When Ti (hcp, P63/mmc) is measured, the bulk modulus is 108 GPa. PBEsol predicts that fcc Ti has a bulk modulus of 117 GPa.

LDA predicts that Si3As4 in P-43m, no. 215 has a bulk modulus of 68 GPa.

PET-OMAD-S (machine-learned potential) gives La2Y2Si3 in P-6m2, no. 187 a bulk modulus of 53 GPa.

SevenNet-0 (machine-learned potential) predicts that Ta3Hf2CrSb2 in Pm, no. 6 has a bulk modulus of 156 GPa.

MACE-MPA-0 (machine-learned potential) predicts that PbTaO3 in Pm-3m has a bulk modulus of 181 GPa.

MACE-MPA-0 (machine-learned potential) gives cubic SrSnO3 a bulk modulus of 140 GPa.

vdW-DF2 gives HgPbS2 in P4/mmm a bulk modulus of 48 GPa.

Experimentally, Nb (Im-3m) has a bulk modulus of 171 GPa (isothermal, diamond anvil cell XRD). GFN1-xTB (tight binding) predicts that bcc Nb has a bulk modulus of 100 GPa.